First-principles data

At the RPBE//rev-vdW-DF2 level, the reaction RhCp(CO)2* + O* → Rh(CO)2* + cyclo[CH(O)CHCHCHCH]* on Rh(100) (remark: an adsorbate's ring lies on the surface, and has nearly left its metal; the path's real top is probably higher; only an estimate, as no saddle converged) shows an activation barrier from reactants adsorbed at infinite separation of 1.11 eV.